[DFT-LDA] ordered RhAl0.625Ga0.375 in #1, P1 order with 50% unlike pairs (remark: doubtful: it includes the strain energy of another functional's geometry): energy relative to the P1 order with 58% unlike pairs = -0.268 meV/atom
[WC] Sr2NiF6 in #164: magnetic moment = 0.22 μB/atom
[DFT (PBEsol)] Fe2Co2Sn in #166: elastic constant C44 = 64.53 GPa, Poisson's ratio (Hill average) = 0.330, longitudinal speed of sound in a polycrystal = 5.455 km/s, transverse speed of sound in a polycrystal = 2.745 km/s, elastic Debye temperature = 395.0 K
[SevenNet-0 (machine-learned potential)] ScTiTaO6 in #163: formation energy = -3.14 eV/atom